Simulation summary

At the DD-r2SCAN level, W on Hf's site next to a vacancy of Hf in monoclinic HfO2 [P21/c] (net spin 2 μB at charge +2 and 1 μB at charge +1) (remark: the same atoms are lower as another defect; the pair isn't bound at some charges; the host also self-traps holes; such barriers missed their lab check, and real ones can be far lower) shows a classical barrier for hole capture at charge state +1 (configuration-coordinate diagram) of 0.00 eV and a Marcus barrier for hole capture in charge state +1 of 0.00 eV.
At the HISS level, Os on Zn's site in wurtzite ZnO [P63mc] (net spin 1 μB at charge +3 and 0 μB at charge +2) (remark: from an extrapolated curve; such barriers missed their lab check, and real ones can be far lower) shows a classical barrier for hole capture at charge state +2 (configuration-coordinate diagram) of 0.04 eV.
According to r2SCAN, a N-on-O substitution in anatase titanium dioxide (total magnetization (μB): 1 for q = +6, 0 for q = +5, metastable minimum for q = +6) (remark: it has rearranged away from the named sites; one charge is never the lowest (negative U); an unsure charge correction; the carrier changes its orbital on the way; one charge would lose its carrier to a band; the host also self-traps holes; from an extrapolated curve; such barriers missed their lab check, and real ones can be far lower) has a classical barrier for hole capture at charge state +5 (configuration-coordinate diagram) of 0.31 eV.
According to HISS, a vacancy on the O sublattice neighboring a S-on-O substitution in beta-gallium oxide (first O site 3-coordinate by Ga, mean 1.91 Å, second O site 3-coordinate by Ga, mean 1.87 Å, spin-only moments 1 μB (charge +1) and 0 μB (charge 0), charge +1 in a higher-lying local minimum) (remark: one charge is never the lowest (negative U); the host also self-traps holes; from an extrapolated curve; such barriers missed their lab check, and real ones can be far lower) has a classical barrier for hole capture at charge state 0 (configuration-coordinate diagram) of 0.69 eV.